EuIn₄, (110)-oriented slab, about 9 Å thick, with Tl for the outermost In | r2SCAN | total magnetic moment per atom 1.43 μ_B/atom
orthorhombic Sr₂GdO₄ [No. 55], (100)-oriented surface, 15.3 Å film | HSE06 | total magnetic moment per atom 0.86 μ_B/atom